First-principles data

Task: estimate the PET-OMat-S (machine-learned potential) result for Br substituting for S (site 1 of 4) in TiMo3S4Se4 [P3m1] (1 in 16) (remark: doubtful: it includes the strain energy of another functional's geometry).
Answer: substitution energy E_sub 0.91 eV

Q: What does HSE06 hybrid DFT give for In3Al3PAs5 [P1]?
A: The alloy formation enthalpy from the R3 parent compounds In6PAs5 and Al6PAs5 is 11.49 meV/atom.

Q: What does DFT (PBEsol) give for ordered Ba0.5Sr0.5InI3 [R3]?
A: The directional harmonic mean hole mass ⟨1/mh*⟩⁻¹ is 0.731 m₀, the Voigt–Reuss–Hill shear modulus is 2.66 GPa, the polycrystalline Young's modulus (Hill) is 7.52 GPa, the elastic stiffness constant C11 is 19.79 GPa, the elastic stiffness constant C12 is 15.45 GPa and the elastic stiffness constant C13 is 12.58 GPa.

Q: What does DFT (PBEsol) give for a neutral Sc vacancy (site 2 of 2) in Ba4Sc3O10 [I4/mmm] (34-atom cell, from the pure elements)?
A: The formation energy E_f is 14.33 eV.